| compound | space group | functional | remark | result | experimental value |
|---|---|---|---|---|---|
| tetragonal SrPdSb | I4_1md | r2SCAN+rVV10 | - | abs. cross section per particle volume (small sphere in water, 400–700 nm) 24 μm²/μm³; abs. cross section per particle volume (small sphere in water, 700–1350 nm) 12 μm²/μm³ | - |
| hexagonal PtZnIn | P-62m | r²SCAN | - | absolute value of the nuclear quadrupole coupling constant of indium 23.0 MHz; highest-frequency In NQR line 3.58 MHz | - |
| orthorhombic ZrAuZnSn | Pmmm | r²SCAN | - | intraband plasma frequency 4.77 eV; Fermi velocity v_F (rms) 7.11 ×10⁵ m/s; λ × ρ_0 16.4 ×10⁻¹⁶ Ω m²; minimum plasma frequency 4.19 eV; largest principal plasma frequency 5.16 eV; resistivity–mean free path product along the best axis 13.6 ×10⁻¹⁶ Ω m² | - |
| rhombohedral Pd3Au2Zn2 | R-3m | r²SCAN | - | intraband plasma frequency 5.35 eV; Fermi velocity v_F (rms) 7.88 ×10⁵ m/s; λ × ρ_0 15.1 ×10⁻¹⁶ Ω m²; minimum plasma frequency 5.29 eV; largest principal plasma frequency 5.48 eV; resistivity–mean free path product along the best axis 14.5 ×10⁻¹⁶ Ω m² | - |
| tetragonal MgInVO4 | P4_122 | r2SCAN+U | - | atomic volume 11.5 A^3/atom | - |
| monoclinic MgPdZn3 | P2_1/m | r²SCAN | - | theoretical band gap 0.00 eV | - |
| Pr4O4Se3 | Amm2 | r2SCAN shifted to the HSE06 gap | 4f levels left out | theoretical E_onset − E_g 0.16 eV; direct absorption onset at α = 10 μm⁻¹ 2.49 eV; linear absorption coefficient (direct transitions, 589 nm) 0.00 per μm; theoretical maximum power conversion efficiency of a 0.5 μm thick solar cell from direct absorption 13.8 % | - |
| 12R-Rb2LiFeF6 | R-3m | r2SCAN+U | - | ΔE_hull 0.0 meV atom⁻¹; density 4.05 g cm⁻³ | - |
| Cr(PO4)F | P-1 | r2SCAN+U | - | 300 K effective density of valence-band states N_V 3.2e+20 cm^-3; spacing between the uppermost valence band and the next one of like spin 0.05 eV; separation of the valence-band edges of the two spin channels 0.48 eV | - |
| monoclinic BaY5Bi6 | C2/m | r2SCAN+rVV10 | - | minimum Y–Bi interatomic distance 3.08 Å; minimum Ba–Bi interatomic distance 3.35 Å | - |
| wolframite-type ZnMoO4 | - | r²SCAN | - | absolute value of the nuclear quadrupole coupling constant of molybdenum 5.38 MHz; highest-frequency Mo NQR line 1.47 MHz | - |
| rhombohedral AsI3 | R-3 | r2SCAN+rVV10 | - | shear modulus μ 9.0 GPa; Young's modulus E 20.5 GPa; Poisson ratio (ν) 0.13; density 5.01 g cm⁻³; bulk modulus of elasticity 8.8 GPa; universal anisotropy factor A_U 0.88 | density 4.69 g/cm³ (298 K) |
| BaSr2CaTe4 | P2/m | r2SCAN+rVV10 | - | atomic volume 37.4 A^3/atom | - |
| rhombohedral Ba3Cr(BO3)3 | R-3 | r2SCAN+U | - | J_s 0.17 T | - |
| triclinic C18H54B2P2Si4 | P-1 | r2SCAN+rVV10 | - | avg. Bader vol. (Si) 4.6 Å3; avg. Bader vol. (B) 4.0 Å3; avg. Bader vol. (C) 13.5 Å3; avg. Bader vol. (P) 10.3 Å3; avg. Bader vol. (H) 7.4 Å3 | - |
| tetragonal Ti4VH10 | I4/m | r²SCAN | - | absolute value of the nuclear quadrupole coupling constant of vanadium 1.06 MHz; highest-frequency V NQR line 0.226 MHz | - |
| orthorhombic CoAlGe | Pnma | r²SCAN | - | intraband plasma frequency 3.83 eV; Fermi velocity v_F (rms) 3.94 ×10⁵ m/s; λ × ρ_0 14.6 ×10⁻¹⁶ Ω m²; minimum plasma frequency 3.73 eV; largest principal plasma frequency 3.97 eV; resistivity–mean free path product along the best axis 13.3 ×10⁻¹⁶ Ω m² | - |
| orthorhombic CsBaCrF6 | Imma | HSE | - | theoretical E_g^dir 4.69 eV | - |
| InGeSbO6 | P42nm | r²SCAN | - | elastic tensor component C11 271 GPa; elastic tensor component C12 176 GPa; elastic tensor component C13 148 GPa; elastic tensor component C33 462 GPa; elastic tensor component C44 96.9 GPa; elastic tensor component C66 208 GPa | - |
| monoclinic Ca3La2PuN6 | C2/m | r2SCAN shifted to the HSE06 gap | - | theoretical E_onset − E_g 0.02 eV; direct absorption onset at α = 10 μm⁻¹ 2.37 eV; linear absorption coefficient (direct transitions, 589 nm) 7.9 per μm; theoretical maximum power conversion efficiency of a 0.5 μm thick solar cell from direct absorption 28.0 % | - |
| Gd3SbO7 | Cmcm | r²SCAN | - | bulk-to-shear modulus ratio 1.84; longitudinal wave velocity 6.04 km s⁻¹; transverse speed of sound 3.39 km s⁻¹; average elastic wave velocity v_m 3.77 km s⁻¹; Debye temperature 469 K; κ_L,min 1.2 W/m-K | - |
| Sr2NCl | R-3m | r²SCAN | - | incompressibility 53 GPa | - |
| monoclinic Cu7Ge3 | C2/m | r²SCAN | - | hyperbolic bandwidth 0.00 eV; interband ε_2 averaged over 800–2500 nm 46 | - |
| tetragonal CaLaSe2 | P4/mmm | r2SCAN+rVV10 | - | incompressibility 65 GPa | - |